Computed values

Mg3Cd2HgSe6 (P3m1, no. 156)
functional: PET-MAD-S 1.6 (machine-learned potential)
volume: 27.7 Å³/atom

CsClF6 (R-3m)
functional: r2SCAN
density: 3.268 g/cm³
mean distance to the nearest neighbour: 1.976 Å